Compound, Case, Method, Remark, Energy relative to the polar Pca21 phase [meV per formula unit]
monoclinic (P21/c) ZrO2 with Mg on 6.25% of the cation sites and Nb on 12.5% of the cation sites, "stress-free, one quasi-random Zr26Nb4Mg2O64 cell", LDA, not checked against measurements, -50.8
oxygen-deficient antipolar Pbca Hf₀.₅Zr₀.₅O₂ with cation fractions of 3.12% La and 3.12% Gd compensated by vacancies at 1.56% of the oxygen positions, "fully relaxed Hf₁₅Zr₁₅LaGdO₆₃ supercell, one special quasi-random structure", LDA, not checked against measurements, -13.4